{"compound": "CeNiAl2", "space_group": "Cmcm", "method": "PBEsol, quasi-harmonic to first order", "linear thermal expansivity α averaged from 300 K to 1000 K using the PBEsol functional [ppm/K]": 9.5, "PBEsol coefficient of linear thermal expansion (CLTE) at 300 K, averaged over the three axes [ppm/K]": 8.4, "mode-averaged Grüneisen parameter at 300 K calculated with the PBEsol functional": 0.88, "(∂P/∂T)_V at 300 K from PBEsol [MPa/K]": 1.93}